Calculated properties

1. amorphous Al80Si20 oxynitride with 50% N: r2SCAN+rVV10 (remark: a learned potential made the glass; this method failed its lab check; its conductivities tend to be low) thermal conductivity (Allen-Feldman, 300 K) 1.45 W/(m K), thermal diffusivity (300 K) 0.632 mm²/s